First-principles data

Ir$_{4}$Co (0001) surface [#166], t$_{film}$ = 10.8 Å
functional: PBEsol+SOC
DOS within ~0.2 eV of E$_{F}$: 1.254 states/eV per atom
maximum spin magnetic moment on a single atom: 1.465 μ_B
largest magnitude of the atomic orbital moment μ$_{L}$: 0.095 μ_B